First-principles data

r²SCAN+U predicts that AgZnCo2F8 (space group Cmmm) has a volumetric mass density of 4.99 g/cm3. r²SCAN+rVV10 gives RbGdTeSe (space group #160) a ΔH_f of -1.81 eV per atom. DFT-r2SCAN gives WMo2 (space group Cmmm) a lightness in the CIE L*a*b* color space of 80, a redness (a*) of 1, a b* value of -1 and a CIE 1976 a,b chroma of 1. DFT-r2SCAN gives Zr3TiBi2 (space group #71) a Zr-4d N(E_F) per eV per Zr atom of 0.59, a Ti-3d N(E_F) per eV per Ti atom of 0.36, a Bi-6s N(E_F) per eV per Bi atom of 0.006 and a Bi-6p N(E_F) per eV per Bi atom of 0.066. DFT-r2SCAN gives FeRuSi2 (space group #123) (remark: metallic, and in good metals electrons carry most of the heat) a ratio of bulk to shear moduli (K/G) of 2.47, a longitudinal sound velocity v_L of 7.21 km/s, a transverse acoustic velocity of 3.70 km/s, a v_m of 4.14 km/s, a Debye temperature (Θ_D) of 548 K and a theoretical minimum κ_L of 1.6 W m-1 K-1. DFT-r2SCAN predicts that Sr3RuO6 (space group #14) has a principal EFG component V_zz at the Ru site of -9.79 ×10²¹ V/m², a ruthenium electric field gradient (EFG) asymmetry parameter of 0.07, a Ru quadrupolar coupling magnitude of 109 MHz and a frequency of the uppermost Ru NQR line of 32.6 MHz. DFT-r2SCAN gives HfNbSn (space group #129) a ΔH_f of -0.34 eV per atom. DFT-r2SCAN gives PtCu4Si (space group C2/m) a nearest-neighbour Cu–Si distance of 2.41 angstrom and a nearest-neighbour Pt–Si distance of 2.49 angstrom. DFT-r2SCAN predicts that Fe7Co4Ga (space group #2) has a shear modulus of 97.6 GPa, an E-modulus of 249 GPa, a Poisson ratio of 0.27, a volumetric mass density of 8.27 g/cm3, a bulk modulus of elasticity of 183 GPa and a universal anisotropic index of 1.1. r²SCAN+U+rVV10 predicts that KTl2VCl6 (space group #148) has a volume of 27.9 A^3/atom. DFT-r2SCAN predicts that Pd3PtAu4 (space group I4/mmm) has a real part of the dielectric function at 633 nm of -8.5 and an imaginary part of the relative permittivity at 633 nm of 16. DFT-r2SCAN gives Zr3CBi (space group #65) a ρλ product along the least favorable axis of 29.9 ×10⁻¹⁶ Ω m². r²SCAN with spin–orbit coupling predicts that PbPt(SO4)2 (space group #12) has a valence-band spin-splitting energy of 0.00 meV, a VB spin-splitting coefficient α of 0.00 eV Å, a CB spin splitting of 0.00 meV and a spin-splitting parameter α of the conduction band of 0.00 eV Å. r²SCAN+rVV10 predicts that Ca4Te3Br2 (space group #12) has a calculated minimum direct band gap with spin-orbit coupling of 2.68 eV. DFT-r2SCAN predicts that LiTaOsSi (space group F-43m) has a calculated minimum direct band gap with spin-orbit coupling of 1.73 eV. DFT-r2SCAN gives CmIn (space group #123) an average QTAIM atomic volume of Cm of 24.4 Å³ and a mean Bader atomic volume of indium of 30.2 Å³.